At the DFT-PBEsol level, PdPt4Fe5 (C2/m) shows a lattice parameter a of 13.60 Å, a unit-cell edge length b of 3.798 Å and a unit-cell parameter c of 5.307 Å.